bare Cu(111), reaction RuCp2 → C10H9Ru* + H* (by C-H scission; RuCp2 = bis(cyclopentadienyl)ruthenium) at a full inhibitor layer of ethanol (bound by EtOH → C2H5O* + ½ H2; 4.7 per nm²), less one molecule per cell,, 1.48 nm² cell / rev-vdW-DF2//r2SCAN+rVV10 (remark: not checked against measurements; an unconfirmed saddle; the inhibitors move aside, over an unknown barrier) / ΔE‡ relative to the separated reactants: 1.25 eV / transition-state energy relative to the adsorbed state: 1.73 eV / shift of the transition-state energy by the inhibitor, inhibited less uninhibited surface, each at its best site: 0.79 eV
gas-phase protolysis Ni(CH2CHCH2)Cp + HI → NiCpI + CH3CHCH2 / r2SCAN-D4//ωB97X-D3(BJ) (remark: the same calculation in ωB97M-V missed its lab check on transition metals' reaction enthalpies) / ΔH of reaction at 298 K: -57.6 kJ/mol
amorphous In-Ga-Zn-O (In:Ga:Zn = 2:1:3), Zn atom (bonded to 4 O; 3.46 Å from the defect) at an O vacancy (charge +2; the missing O was bonded to 2 In and 1 Zn; nearest metals Zn at 2.1 Å, In at 2.2 Å, In at 2.3 Å, In at 3.3 Å and Zn at 3.5 Å) / r2SCAN (remark: not checked against measurements; a learned potential made the glass; without the cell's charged background, about 0.2 eV higher per unit of positive charge; with the core hole its sign may differ) / Zn 1s binding energy shift in the initial-state approximation, relative to the Zn mean in the pristine film: 0.23 eV / initial-state Zn 1s core-level binding energy shift relative to the same atom in the defect-free structure: 0.10 eV
tetragonal P42/nmc HfO2 with Si substituting 6.25% of the cations, +1% biaxial strain relative to the polar phase's (111) plane, lowest-energy orientation for this phase, one Hf30Si2O64 SQS cell / HSE06 on r2SCAN+rVV10 geometries (remark: the same calculation in r2SCAN+rVV10 missed its lab check; the tetragonal cell is distorted, and is tetragonal only on average) / energy relative to the polar orthorhombic Pca2_1 film: -16.6 meV per formula unit